Simulation summary

a single Sb adatom at an A step (with a square microfacet) of Al(111)
functional: transition-state theory on RPBE with r2SCAN+rVV10's prefactor
remark: the same calculation in r2SCAN+rVV10 missed its lab check on barriers; the prefactor is assumed, and may be tenfold off
single-path rate of adatom descent at the step via atomic exchange at 25 °C: 8700 s⁻¹
single-path rate of adatom descent at the step via atomic exchange at 100 °C: 420000 s⁻¹
single-path rate of adatom descent at the step via atomic exchange at 250 °C: 3.5e+07 s⁻¹
single-path rate of adatom descent at the step via atomic exchange at 400 °C: 4.1e+08 s⁻¹